HSE06 with spin-orbit coupling predicts that PbAgSeI [P3m1, #156] has an excess of the least direct gap over the band gap with spin-orbit coupling in HSE06 of 0.05 eV and a valley splitting of the valence edge in HSE06 of 0.000 meV. HSE06 with spin-orbit coupling gives Hg2(BF4)F [Imm2] an excess of the least direct gap over the band gap with spin-orbit coupling in HSE06 of 0.04 eV and a valley splitting of the valence edge in HSE06 of 2 meV.